We ran ωB97M-V//ωB97X-D3(BJ) on the gas-phase dissociation Pt(OH)(hfac)⁺ → Pt(OH)⁺ + hfac (hfac: hexafluoroacetylacetonato) (remark: not checked against measurements) and found that its fragmentation energy at 0 K is 3.78 eV.
We ran r2SCAN on a Ga atom (bonded to 4 O; 2.93 Å from the defect) at an O vacancy holding one H (charge +1; as H on metal; the missing O was bonded to 3 Ga; nearest metals Ga at 1.9 Å, Ga at 2.3 Å, Ga at 2.7 Å, Ga at 2.9 Å and Ga at 2.9 Å) in a-InGaO (In:Ga = 1:2) (remark: such values missed their lab check; a learned potential made the glass) and found that its ⁷¹Ga C_Q is 22.9 MHz and its electric field gradient asymmetry parameter is 0.42.
When atomic Ir incorporated interstitially in a-C:H ([H] = 36 at.%) (charge state 0, ground-state site in each structural model, averaged over models) is calculated with DD-PBE0 on r2SCAN geometries (remark: not checked against measurements; the glass is a bond-switching model; charge or spin leaves the guest in some cells), the solution energy relative to a free Ir atom is -4.46 eV.
We ran PBEsol ΔSCF on r2SCAN+rVV10 geometries on a surface Zr atom (bonded to 6 O, and to Br of the adsorbate; 1.1 Å below the adsorbate-free surface's top heavy atom) beside intact adsorbed HBr on bare monoclinic ZrO2(-111) (coverage 0.75 per nm²) (remark: its lab check passed, but had no case like this; its calibration, in a metal, may not carry over; at best metastable, as a reacted form is lower; less sure for a transition metal in a compound) and found that its BE(Zr 3d5/2) relative to E_vac of the surface prior to adsorption (single-line experimental calibration) is 186.60 eV.
When an interstitial arsenic atom in beta-gallium oxide (q = +5, n_def = 1 × 10²⁰ cm⁻³, no scattering by free carriers) is calculated with HSE06 (partly with r2SCAN force constants) + T-matrix and Boltzmann transport (remark: the same calculation in r2SCAN missed its lab check on dopants that give free carriers; the defect's scattering is probably a little low; the longest shear waves are probably too slow), the average phonon-defect scattering rate at 1 THz due to force-constant changes only is 5.8 ns⁻¹.
When the reaction BH3* → BH2* + H* on Mo(110) precovered with 10.7 O per nm² (1.12 nm² cell) is calculated with optB88-vdW//rev-vdW-DF2 (remark: the same calculation in rev-vdW-DF2 missed its lab check on clean surfaces' barriers; the layer rearranges into a higher form than its reference, and a lower one may exist; the layer has a lower arrangement that the search missed), the activation energy from the adsorbed reactant is 0.17 eV.
When gaseous TaCl4(dmp) (name: tetrachloro(3-dimethylaminopropyl)tantalum) is calculated with G0W0@ωB97X-D3(BJ)//ωB97X-D3(BJ) (remark: not checked against measurements), the binding energy of occupied level 25, counted from the highest, with levels of like energy grouped is 25.1 eV and the binding energy of occupied level 26, counted from the highest, with levels of like energy grouped is 29.6 eV.
We ran r2SCAN on HSE06 geometries on an yttrium–yttrium defect pair (Y(La)–Y(La)) in A-type lanthanum oxide (charge +1, spin 1/2, about Cs symmetry, nucleus: La with 7 O at 2.36 to 2.69 Å, 2.64 Å from the atom with the most spin) and found that its Voronoi atomic spin population ρ is -0.006 electrons.
When an O atom (bonded to 3 Ga; 3.79 Å from the defect) at interstitial H (charge -1; as a hydroxyl; nearest metals Zn at 2.3 Å, Zn at 2.4 Å, Ga at 2.6 Å, Zn at 2.8 Å and Ga at 3.1 Å) in amorphous mixed oxide of indium, gallium and zinc in the atomic proportions 1:2:1 is calculated with LAK on r2SCAN geometries (remark: such values missed their lab check; a learned potential made the glass; metals trap two of the electrons, and in HSE06 such forms are almost never as stable as charge +1), the electric quadrupole coupling constant C_Q of the O-17 nucleus is 4.15 MHz.
We ran r2SCAN on polar orthorhombic (Pca21) HfO2 with Ti on 12.5% of the cation sites ((001) film at 0% biaxial strain, one quasi-random Hf28Ti4O64 cell, uniform polarization reversal with the polar and spacer layers swapping roles) (remark: not checked against measurements) and found that its ferroelectric switching energy barrier is 25.7 meV per formula unit, its energy of the switched state relative to the initial state, with the dopant sites unchanged is -0.7 meV per formula unit and its switched charge density along c divided by two (Ps) is 49.5 μC/cm².
When HF₂⁻-mediated In–O bond scission in the In₂O₃ model cluster InCl₂(H₂O)-OIn(OH)₂(H₂O) in water (pathway other than the lowest located, new ligand first coordinates at the metal center, 3 additional waters treated explicitly, 1 molar etchant) is calculated with ωB97M-V/C-PCM//B3LYP-D4 (remark: this method missed its lab check; the metal has fewer neighbors than in many solids, so may react far more easily than its film; the metal may hold too few waters; ωB97M-V's barriers on metals are below measured ones; forms with a further bridge, which can be much lower, were left out), the ΔG‡ at 25 °C (maximum rise in G from the reactants or any prior minimum) is 52.9 kJ/mol.
We ran r2SCAN-D4//ωB97X-D3(BJ) (ωB97X-V for some structures) on the gas-phase ligand exchange ReCl5 + BH3 → ReHCl4 + BH2Cl (remark: not checked against measurements; strong spin-orbit coupling is left out) and found that its enthalpy change from the isolated reactants to the transition state of step 1 of 2 on the S = 1 surface at 298 K is -11.7 kJ/mol.